{"formula": "Cu4InAl", "sg": "C2/m", "xc": "HSE06", "volume [Å³ per atom]": 13.9}
{"formula": "GaPd2Sc3Sn3", "sg": "P-6", "xc": "TM", "volume [Å³ per atom]": 19.7}